Calculated properties

With rVV10, we obtain for D019 Ti3Al (remark: doubtful: it includes the strain energy of another functional's geometry) a formation enthalpy of -0.28 eV atom⁻¹. Measurements on it find a formation enthalpy of -23.5 kcal/mol (298 K).